{"formula": "gaseous ZrF4(SMe2)", "case": "name: (dimethyl sulfide)tetrafluorozirconium", "xc": "G0W0@ωB97X-D3(BJ)//ωB97X-D3(BJ)", "remark": "not checked against measurements", "BE of occupied level 7 (levels counted from the highest, degeneracies grouped) [eV]": 15.1, "BE of occupied level 8 (levels counted from the highest, degeneracies grouped) [eV]": 15.2, "BE of occupied level 9 (levels counted from the highest, degeneracies grouped) [eV]": 15.7, "BE of occupied level 10 (levels counted from the highest, degeneracies grouped) [eV]": 15.7, "BE of occupied level 11 (levels counted from the highest, degeneracies grouped) [eV]": 15.9, "BE of occupied level 12 (levels counted from the highest, degeneracies grouped) [eV]": 16.4}
{"formula": "gaseous BMe2(NSi2H6)", "case": "name: (disilylamino)dimethylborane", "xc": "G0W0@ωB97X-D3(BJ)//ωB97X-D3(BJ)", "BE of occupied level 7 (levels counted from the highest, degeneracies grouped) [eV]": 13.3, "BE of occupied level 8 (levels counted from the highest, degeneracies grouped) [eV]": 13.8, "BE of occupied level 9 (levels counted from the highest, degeneracies grouped) [eV]": 14.3, "BE of occupied level 10 (levels counted from the highest, degeneracies grouped) [eV]": 14.6, "BE of occupied level 11 (levels counted from the highest, degeneracies grouped) [eV]": 15.0, "BE of occupied level 12 (levels counted from the highest, degeneracies grouped) [eV]": 15.6}
{"formula": "gaseous Ag(CNMe)", "case": "name: (methyl isocyanide)silver", "xc": "G0W0@ωB97X-D3(BJ)//ωB97X-D3(BJ)", "remark": "not checked against measurements", "BE of occupied level 7 (levels counted from the highest, degeneracies grouped) [eV]": 13.4, "BE of occupied level 8 (levels counted from the highest, degeneracies grouped) [eV]": 13.9, "BE of occupied level 9 (levels counted from the highest, degeneracies grouped) [eV]": 17.1, "BE of occupied level 10 (levels counted from the highest, degeneracies grouped) [eV]": 19.2, "BE of occupied level 11 (levels counted from the highest, degeneracies grouped) [eV]": 25.6, "BE of occupied level 12 (levels counted from the highest, degeneracies grouped) [eV]": 30.5}
{"formula": "gaseous COCl2", "case": "name: carbonyl chloride", "xc": "G0W0@ωB97X-D3(BJ)//ωB97X-D3(BJ)", "BE of occupied level 7 (levels counted from the highest, degeneracies grouped) [eV]": 17.2, "BE of occupied level 8 (levels counted from the highest, degeneracies grouped) [eV]": 17.6, "BE of occupied level 9 (levels counted from the highest, degeneracies grouped) [eV]": 19.9}
{"formula": "gaseous PhNHMe", "case": "name: N-methylaniline", "xc": "G0W0@ωB97X-D3(BJ)//ωB97X-D3(BJ)", "BE of occupied level 7 (levels counted from the highest, degeneracies grouped) [eV]": 13.7, "BE of occupied level 8 (levels counted from the highest, degeneracies grouped) [eV]": 14.2, "BE of occupied level 9 (levels counted from the highest, degeneracies grouped) [eV]": 14.2, "BE of occupied level 10 (levels counted from the highest, degeneracies grouped) [eV]": 15.0, "BE of occupied level 11 (levels counted from the highest, degeneracies grouped) [eV]": 15.2, "BE of occupied level 12 (levels counted from the highest, degeneracies grouped) [eV]": 15.8}
{"formula": "gaseous GeMe3", "case": "name: trimethylgermanium", "xc": "G0W0@ωB97X-D3(BJ)//ωB97X-D3(BJ)", "remark": "not checked against measurements", "BE of occupied level 7 (levels counted from the highest, degeneracies grouped) [eV]": 16.1, "BE of occupied level 8 (levels counted from the highest, degeneracies grouped) [eV]": 22.0, "BE of occupied level 9 (levels counted from the highest, degeneracies grouped) [eV]": 22.8}
{"formula": "gaseous HfCl(OH)2", "case": "name: chlorodihydroxohafnium", "xc": "G0W0@ωB97X-D3(BJ)//ωB97X-D3(BJ)", "remark": "not checked against measurements", "BE of occupied level 7 (levels counted from the highest, degeneracies grouped) [eV]": 13.0, "BE of occupied level 8 (levels counted from the highest, degeneracies grouped) [eV]": 17.0, "BE of occupied level 9 (levels counted from the highest, degeneracies grouped) [eV]": 17.7, "BE of occupied level 10 (levels counted from the highest, degeneracies grouped) [eV]": 24.0, "BE of occupied level 11 (levels counted from the highest, degeneracies grouped) [eV]": 30.1, "BE of occupied level 12 (levels counted from the highest, degeneracies grouped) [eV]": 30.6}
{"formula": "gaseous InH(OH)", "case": "name: hydrido(hydroxo)indium", "xc": "G0W0@ωB97X-D3(BJ)//ωB97X-D3(BJ)", "remark": "not checked against measurements", "BE of occupied level 7 (levels counted from the highest, degeneracies grouped) [eV]": 15.7, "BE of occupied level 8 (levels counted from the highest, degeneracies grouped) [eV]": 24.7, "BE of occupied level 9 (levels counted from the highest, degeneracies grouped) [eV]": 25.0, "BE of occupied level 10 (levels counted from the highest, degeneracies grouped) [eV]": 29.5}
{"formula": "gaseous Ru(EtCp)(dmpd)", "case": "name: (2,4-dimethylpentadienyl)(ethylcyclopentadienyl)ruthenium (DER)", "xc": "G0W0@ωB97X-D3(BJ)//ωB97X-D3(BJ)", "remark": "not checked against measurements", "BE of occupied level 7 (levels counted from the highest, degeneracies grouped) [eV]": 9.8, "BE of occupied level 8 (levels counted from the highest, degeneracies grouped) [eV]": 10.9, "BE of occupied level 9 (levels counted from the highest, degeneracies grouped) [eV]": 12.0, "BE of occupied level 10 (levels counted from the highest, degeneracies grouped) [eV]": 12.3, "BE of occupied level 11 (levels counted from the highest, degeneracies grouped) [eV]": 12.6, "BE of occupied level 12 (levels counted from the highest, degeneracies grouped) [eV]": 12.9}
{"formula": "gaseous PClBr2", "case": "name: dibromochlorophosphine", "xc": "G0W0@ωB97X-D3(BJ)//ωB97X-D3(BJ)", "BE of occupied level 7 (levels counted from the highest, degeneracies grouped) [eV]": 13.8, "BE of occupied level 8 (levels counted from the highest, degeneracies grouped) [eV]": 14.5, "BE of occupied level 9 (levels counted from the highest, degeneracies grouped) [eV]": 14.9, "BE of occupied level 10 (levels counted from the highest, degeneracies grouped) [eV]": 19.4}
{"formula": "gaseous Mo(cod)(CO)4", "case": "name: tetracarbonyl(1,5-cyclooctadiene)molybdenum", "xc": "G0W0@ωB97X-D3(BJ)//ωB97X-D3(BJ)", "remark": "not checked against measurements", "BE of occupied level 7 (levels counted from the highest, degeneracies grouped) [eV]": 13.2, "BE of occupied level 8 (levels counted from the highest, degeneracies grouped) [eV]": 13.3, "BE of occupied level 9 (levels counted from the highest, degeneracies grouped) [eV]": 13.9, "BE of occupied level 10 (levels counted from the highest, degeneracies grouped) [eV]": 14.5, "BE of occupied level 11 (levels counted from the highest, degeneracies grouped) [eV]": 14.7, "BE of occupied level 12 (levels counted from the highest, degeneracies grouped) [eV]": 14.8}
{"formula": "gaseous W(CO)5(NCMe)", "case": "name: (acetonitrile)pentacarbonyltungsten", "xc": "G0W0@ωB97X-D3(BJ)//ωB97X-D3(BJ)", "remark": "not checked against measurements", "BE of occupied level 7 (levels counted from the highest, degeneracies grouped) [eV]": 14.9, "BE of occupied level 8 (levels counted from the highest, degeneracies grouped) [eV]": 15.1, "BE of occupied level 9 (levels counted from the highest, degeneracies grouped) [eV]": 15.4, "BE of occupied level 10 (levels counted from the highest, degeneracies grouped) [eV]": 16.4, "BE of occupied level 11 (levels counted from the highest, degeneracies grouped) [eV]": 17.0, "BE of occupied level 12 (levels counted from the highest, degeneracies grouped) [eV]": 17.6}
{"formula": "gaseous GeH2F2", "case": "name: difluorogermane", "xc": "G0W0@ωB97X-D3(BJ)//ωB97X-D3(BJ)", "BE of occupied level 7 (levels counted from the highest, degeneracies grouped) [eV]": 16.5}
{"formula": "gaseous AsH(tBu)", "case": "name: (tert-butyl)hydridoarsenic", "xc": "G0W0@ωB97X-D3(BJ)//ωB97X-D3(BJ)", "remark": "not checked against measurements", "BE of occupied level 7 (levels counted from the highest, degeneracies grouped) [eV]": 13.3, "BE of occupied level 8 (levels counted from the highest, degeneracies grouped) [eV]": 13.9, "BE of occupied level 9 (levels counted from the highest, degeneracies grouped) [eV]": 15.2, "BE of occupied level 10 (levels counted from the highest, degeneracies grouped) [eV]": 15.4, "BE of occupied level 11 (levels counted from the highest, degeneracies grouped) [eV]": 17.5, "BE of occupied level 12 (levels counted from the highest, degeneracies grouped) [eV]": 19.5}
{"formula": "gaseous Rh(NO)", "case": "name: nitrosylrhodium", "xc": "G0W0@ωB97X-D3(BJ)//ωB97X-D3(BJ)", "remark": "not checked against measurements", "BE of occupied level 7 (levels counted from the highest, degeneracies grouped) [eV]": 35.9}
{"formula": "gaseous Mo(NH2)4", "case": "name: tetraamidomolybdenum", "xc": "G0W0@ωB97X-D3(BJ)//ωB97X-D3(BJ)", "remark": "not checked against measurements", "BE of occupied level 7 (levels counted from the highest, degeneracies grouped) [eV]": 15.7, "BE of occupied level 8 (levels counted from the highest, degeneracies grouped) [eV]": 16.0, "BE of occupied level 9 (levels counted from the highest, degeneracies grouped) [eV]": 25.3}
{"formula": "gaseous OMCTS", "case": "name: octamethylcyclotetrasiloxane", "xc": "G0W0@ωB97X-D3(BJ)//ωB97X-D3(BJ)", "BE of occupied level 7 (levels counted from the highest, degeneracies grouped) [eV]": 12.8, "BE of occupied level 8 (levels counted from the highest, degeneracies grouped) [eV]": 13.1, "BE of occupied level 9 (levels counted from the highest, degeneracies grouped) [eV]": 13.2, "BE of occupied level 10 (levels counted from the highest, degeneracies grouped) [eV]": 13.8, "BE of occupied level 11 (levels counted from the highest, degeneracies grouped) [eV]": 14.1, "BE of occupied level 12 (levels counted from the highest, degeneracies grouped) [eV]": 14.4}
{"formula": "gaseous C6H5I", "case": "name: iodobenzene", "xc": "G0W0@ωB97X-D3(BJ)//ωB97X-D3(BJ)", "BE of occupied level 7 (levels counted from the highest, degeneracies grouped) [eV]": 13.2, "BE of occupied level 8 (levels counted from the highest, degeneracies grouped) [eV]": 14.1, "BE of occupied level 9 (levels counted from the highest, degeneracies grouped) [eV]": 14.9, "BE of occupied level 10 (levels counted from the highest, degeneracies grouped) [eV]": 15.5, "BE of occupied level 11 (levels counted from the highest, degeneracies grouped) [eV]": 15.8, "BE of occupied level 12 (levels counted from the highest, degeneracies grouped) [eV]": 17.5}
{"formula": "gaseous TiF4(PMe3)", "case": "name: tetrafluoro(trimethylphosphine)titanium", "xc": "G0W0@ωB97X-D3(BJ)//ωB97X-D3(BJ)", "remark": "not checked against measurements", "BE of occupied level 7 (levels counted from the highest, degeneracies grouped) [eV]": 15.0, "BE of occupied level 8 (levels counted from the highest, degeneracies grouped) [eV]": 15.0, "BE of occupied level 9 (levels counted from the highest, degeneracies grouped) [eV]": 15.3, "BE of occupied level 10 (levels counted from the highest, degeneracies grouped) [eV]": 15.7, "BE of occupied level 11 (levels counted from the highest, degeneracies grouped) [eV]": 15.7, "BE of occupied level 12 (levels counted from the highest, degeneracies grouped) [eV]": 15.8}
{"formula": "gaseous RhHCl", "case": "name: chlorohydridorhodium", "xc": "G0W0@ωB97X-D3(BJ)//ωB97X-D3(BJ)", "remark": "not checked against measurements", "BE of occupied level 7 (levels counted from the highest, degeneracies grouped) [eV]": 11.6, "BE of occupied level 8 (levels counted from the highest, degeneracies grouped) [eV]": 11.8, "BE of occupied level 9 (levels counted from the highest, degeneracies grouped) [eV]": 11.9, "BE of occupied level 10 (levels counted from the highest, degeneracies grouped) [eV]": 12.3, "BE of occupied level 11 (levels counted from the highest, degeneracies grouped) [eV]": 12.7, "BE of occupied level 12 (levels counted from the highest, degeneracies grouped) [eV]": 13.0}
{"formula": "gaseous GaEt2", "case": "name: diethylgallium", "xc": "G0W0@ωB97X-D3(BJ)//ωB97X-D3(BJ)", "remark": "not checked against measurements", "BE of occupied level 7 (levels counted from the highest, degeneracies grouped) [eV]": 13.2, "BE of occupied level 8 (levels counted from the highest, degeneracies grouped) [eV]": 14.5, "BE of occupied level 9 (levels counted from the highest, degeneracies grouped) [eV]": 14.9, "BE of occupied level 10 (levels counted from the highest, degeneracies grouped) [eV]": 15.1, "BE of occupied level 11 (levels counted from the highest, degeneracies grouped) [eV]": 19.8, "BE of occupied level 12 (levels counted from the highest, degeneracies grouped) [eV]": 20.1}
{"formula": "gaseous ScCl3(C2H4)", "case": "name: trichloro(ethylene)scandium", "xc": "G0W0@ωB97X-D3(BJ)//ωB97X-D3(BJ)", "remark": "not checked against measurements", "BE of occupied level 7 (levels counted from the highest, degeneracies grouped) [eV]": 16.6, "BE of occupied level 8 (levels counted from the highest, degeneracies grouped) [eV]": 18.1, "BE of occupied level 9 (levels counted from the highest, degeneracies grouped) [eV]": 21.3, "BE of occupied level 10 (levels counted from the highest, degeneracies grouped) [eV]": 24.0, "BE of occupied level 11 (levels counted from the highest, degeneracies grouped) [eV]": 26.5}
{"formula": "gaseous Zr(MeCp)", "case": "name: (methylcyclopentadienyl)zirconium", "xc": "G0W0@ωB97X-D3(BJ)//ωB97X-D3(BJ)", "remark": "not checked against measurements; a ground state's spin is unsure", "BE of occupied level 7 (levels counted from the highest, degeneracies grouped) [eV]": 12.6, "BE of occupied level 8 (levels counted from the highest, degeneracies grouped) [eV]": 12.6, "BE of occupied level 9 (levels counted from the highest, degeneracies grouped) [eV]": 13.3, "BE of occupied level 10 (levels counted from the highest, degeneracies grouped) [eV]": 13.5, "BE of occupied level 11 (levels counted from the highest, degeneracies grouped) [eV]": 14.5, "BE of occupied level 12 (levels counted from the highest, degeneracies grouped) [eV]": 14.5}
{"formula": "gaseous MoClBr", "case": "name: bromochloromolybdenum", "xc": "G0W0@ωB97X-D3(BJ)//ωB97X-D3(BJ)", "remark": "not checked against measurements", "BE of occupied level 7 (levels counted from the highest, degeneracies grouped) [eV]": 11.7, "BE of occupied level 8 (levels counted from the highest, degeneracies grouped) [eV]": 11.9, "BE of occupied level 9 (levels counted from the highest, degeneracies grouped) [eV]": 12.1, "BE of occupied level 10 (levels counted from the highest, degeneracies grouped) [eV]": 12.5, "BE of occupied level 11 (levels counted from the highest, degeneracies grouped) [eV]": 13.0, "BE of occupied level 12 (levels counted from the highest, degeneracies grouped) [eV]": 13.4}
{"formula": "gaseous LaCl2(NHtBu)", "case": "name: (tert-butylamido)dichlorolanthanum", "xc": "G0W0@ωB97X-D3(BJ)//ωB97X-D3(BJ)", "remark": "not checked against measurements", "BE of occupied level 7 (levels counted from the highest, degeneracies grouped) [eV]": 11.6, "BE of occupied level 8 (levels counted from the highest, degeneracies grouped) [eV]": 12.4, "BE of occupied level 9 (levels counted from the highest, degeneracies grouped) [eV]": 13.5, "BE of occupied level 10 (levels counted from the highest, degeneracies grouped) [eV]": 13.6, "BE of occupied level 11 (levels counted from the highest, degeneracies grouped) [eV]": 14.3, "BE of occupied level 12 (levels counted from the highest, degeneracies grouped) [eV]": 15.6}
{"formula": "gaseous YEtCl2", "case": "name: dichloro(ethyl)yttrium", "xc": "G0W0@ωB97X-D3(BJ)//ωB97X-D3(BJ)", "remark": "not checked against measurements", "BE of occupied level 7 (levels counted from the highest, degeneracies grouped) [eV]": 13.8, "BE of occupied level 8 (levels counted from the highest, degeneracies grouped) [eV]": 15.5, "BE of occupied level 9 (levels counted from the highest, degeneracies grouped) [eV]": 16.1, "BE of occupied level 10 (levels counted from the highest, degeneracies grouped) [eV]": 20.4, "BE of occupied level 11 (levels counted from the highest, degeneracies grouped) [eV]": 23.5, "BE of occupied level 12 (levels counted from the highest, degeneracies grouped) [eV]": 24.2}
{"formula": "gaseous RuO3", "case": "name: ruthenium trioxide", "xc": "G0W0@ωB97X-D3(BJ)//ωB97X-D3(BJ)", "remark": "not checked against measurements", "BE of occupied level 7 (levels counted from the highest, degeneracies grouped) [eV]": 17.3, "BE of occupied level 8 (levels counted from the highest, degeneracies grouped) [eV]": 30.1}
{"formula": "gaseous SeCl2", "case": "name: selenium dichloride", "xc": "G0W0@ωB97X-D3(BJ)//ωB97X-D3(BJ)", "remark": "not checked against measurements", "BE of occupied level 7 (levels counted from the highest, degeneracies grouped) [eV]": 21.5, "BE of occupied level 8 (levels counted from the highest, degeneracies grouped) [eV]": 25.7, "BE of occupied level 9 (levels counted from the highest, degeneracies grouped) [eV]": 27.2}
{"formula": "gaseous MoO2H2", "case": "name: dihydridodioxomolybdenum", "xc": "G0W0@ωB97X-D3(BJ)//ωB97X-D3(BJ)", "remark": "not checked against measurements", "BE of occupied level 7 (levels counted from the highest, degeneracies grouped) [eV]": 14.9, "BE of occupied level 8 (levels counted from the highest, degeneracies grouped) [eV]": 15.3, "BE of occupied level 9 (levels counted from the highest, degeneracies grouped) [eV]": 28.8}
{"formula": "gaseous SiCl3(OMe)", "case": "name: trichloro(methoxy)silane", "xc": "G0W0@ωB97X-D3(BJ)//ωB97X-D3(BJ)", "BE of occupied level 7 (levels counted from the highest, degeneracies grouped) [eV]": 13.3, "BE of occupied level 8 (levels counted from the highest, degeneracies grouped) [eV]": 14.8, "BE of occupied level 9 (levels counted from the highest, degeneracies grouped) [eV]": 16.4, "BE of occupied level 10 (levels counted from the highest, degeneracies grouped) [eV]": 16.5, "BE of occupied level 11 (levels counted from the highest, degeneracies grouped) [eV]": 16.6, "BE of occupied level 12 (levels counted from the highest, degeneracies grouped) [eV]": 18.5}
{"formula": "gaseous IrCp(C2H4)", "case": "name: (cyclopentadienyl)(ethylene)iridium", "xc": "G0W0@ωB97X-D3(BJ)//ωB97X-D3(BJ)", "remark": "not checked against measurements", "BE of occupied level 7 (levels counted from the highest, degeneracies grouped) [eV]": 12.2, "BE of occupied level 8 (levels counted from the highest, degeneracies grouped) [eV]": 13.5, "BE of occupied level 9 (levels counted from the highest, degeneracies grouped) [eV]": 13.7, "BE of occupied level 10 (levels counted from the highest, degeneracies grouped) [eV]": 14.3, "BE of occupied level 11 (levels counted from the highest, degeneracies grouped) [eV]": 14.6, "BE of occupied level 12 (levels counted from the highest, degeneracies grouped) [eV]": 15.1}
{"formula": "gaseous LaH(tBu)2", "case": "name: bis(tert-butyl)hydridolanthanum", "xc": "G0W0@ωB97X-D3(BJ)//ωB97X-D3(BJ)", "remark": "not checked against measurements", "BE of occupied level 7 (levels counted from the highest, degeneracies grouped) [eV]": 13.8, "BE of occupied level 8 (levels counted from the highest, degeneracies grouped) [eV]": 14.9, "BE of occupied level 9 (levels counted from the highest, degeneracies grouped) [eV]": 15.2, "BE of occupied level 10 (levels counted from the highest, degeneracies grouped) [eV]": 17.6, "BE of occupied level 11 (levels counted from the highest, degeneracies grouped) [eV]": 22.2, "BE of occupied level 12 (levels counted from the highest, degeneracies grouped) [eV]": 24.0}